DFT results

gas-phase dissociative ionization e⁻ + B(OMe)2 → B(OMe) + OCH3⁺ (rearranged) + 2 e⁻ | PBE0-D3(BJ)//ωB97X-D3(BJ) (remark: not checked against measurements) | 0 K thermochemical limit for the reaction: 11.09 eV
an antiparallel bilayer of MoS2 in AbA BaB stacking, sites lettered from the bottom, anions in capitals | optB86b-vdW (remark: not checked against measurements) | energy of the valence band top measured from the vacuum level above: -5.702 eV | CBM energy referenced to the top-surface vacuum level: -4.412 eV
bare, siloxane-bridged (0001) surface of α-quartz SiO2, reaction BCl3 → BCl2* + Cl* (dissociative adsorption), 1.44 nm² surface cell | r²SCAN+rVV10 (remark: so low a frequency is only rough) | lower bound on the magnitude of the unstable-mode frequency at the transition state: 72 1/cm
interstitial H near the interface of amorphous HfO2 on amorphous In3GaZn2O8, 0.6 Å into the amorphous HfO2 from interface 1, bonded to 1 O at charge +1, bonded to 2 Hf + 1 Zn at charge -1 | HSE06 (remark: one site in one model; this method missed its lab check) | A_iso(1H) of the atom with the highest spin population, q = 0: 898.8 MHz
GeClI2⁻ formation by electron attachment to gas-phase GeCl2I2 with loss of a neutral chlorine atom | ωB97M-V//ωB97X-D3(BJ) (remark: not checked against measurements) | 0 K thermochemical limit for the reaction: -0.25 eV
isolated neutral Ne–I atom pair, lowest electronic state found, head-on collision, vs. center-of-mass energy | scalar-relativistic Hartree-Fock (remark: not checked against measurements) | minimum internuclear distance at a collision energy of 1 eV: 2.299 angstrom | minimum internuclear distance at a collision energy of 3 eV: 1.954 angstrom | minimum internuclear distance at a collision energy of 10 eV: 1.572 angstrom | minimum internuclear distance at a collision energy of 30 eV: 1.261 angstrom | minimum internuclear distance at a collision energy of 100 eV: 0.984 angstrom | minimum internuclear distance at a collision energy of 300 eV: 0.748 angstrom
a-InGaZnO4 (low density, 5.24 g/cc), Ga atom (neighbours O at 1.83, 1.83 and 1.88 Å; H at 1.59 Å; nearest metal Zn at 3.06 Å; 1.59 Å from the defect) at an O vacancy holding two H (charge 0; as two H on metals; the missing O was bonded to 2 Ga and 2 Zn; nearest metals Ga at 1.8 Å, Zn at 2.1 Å, Ga at 2.7 Å, Zn at 2.7 Å and Zn at 3.6 Å) | HSE06 ΔSCF on r²SCAN geometries (remark: not checked against measurements; a learned potential made the glass; includes a lasting rearrangement of the glass) | XPS chemical shift ΔE_b of the Ga 2p level relative to its mean in the defect-free film: -0.07 eV
pristine W(100), one impact of a neutral 8 eV He atom, normal incidence, impact parameters 1.16 and 1.63 Å to two top-layer W atoms, slab at 0 K, depth measured from the topmost host atom, positive inward | r²SCAN molecular dynamics (remark: one trajectory, not a mean) | change in potential energy ΔU at t = 0.7 fs: 0.04 eV | change in potential energy ΔU at t = 4 fs: 0.17 eV | change in potential energy ΔU at t = 7.4 fs: 0.50 eV | change in potential energy ΔU at t = 10.9 fs: 1.49 eV | change in potential energy ΔU at t = 15.9 fs: 5.71 eV | change in potential energy ΔU at t = 21.1 fs: 6.92 eV
rebonded SB-stepped Si(001)-2×1 surface (otherwise bare), reaction H* + H* → H2(g) (recombinative desorption) at two neighbouring rebonded atoms at a step's foot (Ge-H and Ge-H), surface cell area 4.73 nm² | transition-state theory on rev-vdW-DF2//r²SCAN+rVV10 (remark: r2SCAN+rVV10 missed its lab check on barriers; a structure isn't fully relaxed; the steps were kept buckled, though a level form with spins is lower in some methods) | log10 k (k in s⁻¹) at 400 °C: 4.1 | log10 k (k in s⁻¹) at 600 °C: 6.2 | log10 k (k in s⁻¹) at 800 °C: 7.5 | log10 k (k in s⁻¹) at 1000 °C: 8.5
4H-SiC (P63mc), P on Si's site next to interstitial H, on the quasi-cubic site of Si, net spin 0 μB at charge +2 and 1 μB at charge +1, in a metastable form at charge +1 | DD-r²SCAN (remark: one charge is never the lowest (negative U); it has rearranged away from the named sites; the pair isn't bound at some charges; one vibration describes it poorly; from an extrapolated curve; such values missed their lab check) | mean number of phonons emitted (Huang–Rhys factor) on relaxing in charge state +1 from the charge +2 geometry: 17
HfO2(-111) (monoclinic, clean surface), Hf atom (in Cl3Hf; bonded to 3 Cl, and to 2 O of the surface) of the adsorbed product of the step HfCl4 → HfCl3* + Cl*, adsorption density 0.76 nm⁻² | r²SCAN on r²SCAN+rVV10 geometries (remark: the product may have lower forms) | ground-state Bader charge of Hf: 2.44 e | Bader charge of Hf with the core hole (hole charge included): 2.49 e | extra electrons in the adsorbate's Bader volumes with the core hole relative to the ground state (overestimate of charge transfer): 0.45
hydroxyl-covered alpha-Al2O3(0001) with 15.3 OH groups per square nanometer in bridging positions, etch step *Al + *OH + HF(g) → *Al-F + H2O(g) (HF turning OH into H2O), surface unit cell of 1.37 nm² | rev-vdW-DF2//r²SCAN+rVV10 (remark: not checked against measurements) | adsorption energy before reaction (negative if bound): -0.90 eV | reaction energy from the separated reactants to the separated products: -0.64 eV | best-site net reaction energy including product desorption, relative to the separated reactants: -0.70 eV | energy of the adsorbed products relative to the separated reactants, before desorption: -1.17 eV | energy to desorb the gaseous product: 0.53 eV
HfCp(NMe2)3 adsorbed on AlN(0001), with NH2 on three in four of the top Al atoms and NH3 on the rest, adsorbed without dissociation, 1.00/nm² | r²SCAN+rVV10 (remark: the slab has an unscreened polarization field) | surface deformation energy: 0.01 eV | adsorbate preparation energy: 0.09 eV | interaction term of the adsorption energy, with adsorbate and surface in their deformed geometries: -0.85 eV | ΔE_c,nl on adsorption (nonlocal dispersion term): -0.64 eV
bixbyite indium(III) oxide (Ia-3), point defect Mn_i, most stable configuration on the diffusion path | r2SCAN (remark: depends on the cell's size; a rival form or path lies close; the supercell may bias an open shell's anisotropy; not checked against measurements) | algebraically smallest eigenvalue of P_ij, the elastic dipole tensor, in the +3 charge state with E_F at the valence-band edge (positive if the crystal expands): 7.4 eV | intermediate principal value of the elastic dipole tensor (positive = expansive) for charge state +3, Fermi level at the VBM: 13.9 eV | P_1 in the +3 charge state for E_F = E_v (elastic dipole principal values ordered P_1 ≥ P_2 ≥ P_3, positive for dilatation of the crystal): 19.0 eV
bond scission in a free W(C6H6)(CO)3 molecule to form W(C6H6)(CO)2 and CO | r²SCAN-D4//ωB97X-D3(BJ) (remark: not checked against measurements) | bond strength (BDE, 0 K): 2.89 eV
charge-compensated Ca-doped tetragonal ZrO2 (P42/nmc) with Ca on 3.12% of cation sites and vacancies on 1.56% of O sites, -3% biaxial strain relative to the polar phase's (001) plane, lowest-energy orientation for this phase, one Zr31CaO63 SQS cell | r2SCAN (remark: not checked against measurements) | shortest pseudocubic lattice parameter: 4.924 angstrom | median of the three pseudocubic lattice parameters: 5.129 angstrom | longest cell edge in the pseudocubic setting: 5.262 angstrom
MnP-type RhSi(011) slab in which one Rh atom 0.8 Å below the Si-terminated surface is replaced by B, b < a < c setting, B relaxes off-site | rev-vdW-DF2 (remark: this method missed its lab check on pure metals) | substitution energy of B for Rh (B referenced to gas-phase BH3 minus 3/2 H2, Rh to solid Rh): 1.77 eV | segregation energy relative to the equivalent site 3.3 Å below the surface (negative if this site is favored): -0.61 eV
N-for-O substitution at the (010)-plane 180° ferroelectric domain wall in o-phase (Pca2_1) HfO2, Pbca-type wall with reversed tetragonal displacements and in-register polar layers, defect of charge -1 at fractional coordinates (0.25, 0.25, 0.25) of the nonpolar parent, 4-fold oxygen site, wall area per defect 53 Å² | r²SCAN+rVV10 (remark: not checked against measurements; uncorrected for its images' field, which can attract the wall) | defect-to-DW binding energy (positive means attraction): 0.009 eV | absolute difference in defect energy between the two domains: 0.000 eV
protolytic elimination of H2 from AlH(CH3)2 + HCOOH to form Al(HCOO)(CH3)2 in the gas phase | r²SCAN-D4//ωB97X-D3(BJ) | ΔH_rxn at 298 K: -208.7 kJ mol⁻¹
reaction Rh(hfac)(CO)2(g) + 2 CH3OH(g) → Rh(s) + 3/2 C2H2(g) + 6 CO(g) + 6 HF(g), hfac: hexafluoroacetylacetonate | optB88-vdW//rev-vdW-DF2 (remark: this method missed its lab check, putting depositions too far uphill) | ΔE_rxn (electronic): 6.56 eV | free energy change of the reaction at 200 °C, 1 bar of each gas: -1.84 eV | free energy change of the reaction at 300 °C, 1 bar of each gas: -3.41 eV | free energy change of the reaction at 400 °C, 1 bar of each gas: -4.99 eV
Mg-substituted ZnO in the layered hexagonal phase, kept flat, with Mg at 50% cation-site occupancy, pinned to the wurtzite polymorph's (0001) surface mesh, biaxial in-plane strain of 0%, cation disorder from a single Zn24Mg24O48 SQS | r²SCAN+rVV10 (remark: not checked against measurements) | lattice parameter a: 3.247 angstrom | lattice constant c: 4.585 angstrom
gas-phase dissociative electron attachment e⁻ + AlMe2(vinyl) → AlMe2⁻ + C2H3 | CCSD(T)//ωB97X-D3(BJ) (remark: not checked against measurements) | 0 K thermochemical limit for the reaction: 2.97 eV
TiO2 in the rutile structure, (110) film strained 25% of the way to the lattice of IrO2, space group Cmm2, the ideal rutile cell's axes a ≤ b | PBEsol (remark: not checked against measurements; functionals disagree on whether it's polar; the cell is polar, so this may be a frozen ferroelectric's response; undoped rutile TiO2 comes out much too soft) | point-charge polarization with formal ionic charges: 18.1 μC/cm2
amorphous In-Ga-Zn-O (In:Ga:Zn = 1:1:2), O atom (bonded to 1 Ga and 3 Zn; 2.87 Å from the defect) at an O vacancy holding one H (charge +1; as H on metal; the missing O was bonded to 1 In and 2 Zn; nearest metals Zn at 1.8 Å, Zn at 1.9 Å, In at 2.8 Å, Zn at 2.8 Å and Zn at 3.3 Å) | r2SCAN (remark: such values missed their lab check; a learned potential made the glass) | ¹⁷O quadrupolar coupling constant C_Q: -2.47 MHz | asymmetry parameter η of the electric field gradient tensor: 0.70